Calculated properties

We ran r²SCANh on Ca6La6ScGa6Al6Hf6SbO48 in R-3 and found that its magnetic moment is 0.00 μ_B/atom.
We ran r²SCAN+U on CuTaO3 in C2/m and found that its magnetic moment is 0.00 μ_B/atom.
We ran r2SCAN meta-GGA on MgTi(PO4)2 in C2/m and found that its magnetic moment is 0.00 μ_B/atom.
We ran r²SCAN+rVV10 on RbTlCdSe3 in Cc and found that its magnetic moment is 0.00 μ_B/atom.
When Mg6GeAsN2 in Fm-3m is calculated with r2SCAN meta-GGA (remark: the magnetic order is undecided), the magnetic moment is 0.08 μ_B/atom.
We ran r²SCAN+rVV10 on Ag2HgZn2 in P4/mbm and found that its magnetic moment is 0.00 μ_B/atom.
When Ti3MoC3 in Cmcm is calculated with r2SCAN meta-GGA, the magnetic moment is 0.00 μ_B/atom.
We ran HSE06 hybrid DFT on HgSbO3 in C2/m and found that its magnetic moment is 0.00 μ_B/atom.
When Li3Ti3Ta2Co5Ge5 in R3m is calculated with r2SCAN meta-GGA, the magnetic moment is 0.00 μ_B/atom.
When Ca9La6Mg4Ag20Au6Te15 in P4/mmm is calculated with DFT (PBEsol), the magnetic moment is 0.00 μ_B/atom.
We ran r²SCAN+rVV10 on Nd2Bi in I4/mmm (remark: 4f moments left out) and found that its magnetic moment is 0.26 μ_B/atom.
We ran r²SCAN+rVV10 on Mg3Se4 in P-3m1 and found that its magnetic moment is 0.00 μ_B/atom.
When Li4ZnP2 in P63mc is calculated with r²SCAN+rVV10, the magnetic moment is 0.00 μ_B/atom.
When AuScTe2 in P-3m1 is calculated with r²SCAN+rVV10, the magnetic moment is 0.00 μ_B/atom.
When Ti3GaO in Cmcm is calculated with r2SCAN meta-GGA, the magnetic moment is 0.00 μ_B/atom.
When TeSe2O6 in P21 is calculated with r²SCAN+rVV10, the magnetic moment is 0.00 μ_B/atom.
We ran r²SCAN+rVV10 on Rb3NaCuSiAs3 in P-6 and found that its magnetic moment is 0.00 μ_B/atom.
We ran r2SCAN meta-GGA on Mg6GeO8 in Fm-3m and found that its magnetic moment is 0.00 μ_B/atom.
When Ac2MgIn in Fm-3m is calculated with DFT (PBEsol), the magnetic moment is 0.00 μ_B/atom.
We ran r2SCAN meta-GGA on ordered ScInTe1.5Se0.5 in R3m and found that its magnetic moment is 0.00 μ_B/atom.
When SrOs2RhIrB4 in P2 is calculated with r2SCAN meta-GGA, the magnetic moment is 0.00 μ_B/atom.
When W3TeSe4S in Cm is calculated with r²SCAN+rVV10, the magnetic moment is 0.00 μ_B/atom.
We ran r2SCAN meta-GGA on AlTa2O6 in P42/mnm and found that its magnetic moment is 0.00 μ_B/atom.
We ran r²SCAN+rVV10 on TlCu2TaTe4 in Ama2 and found that its magnetic moment is 0.00 μ_B/atom.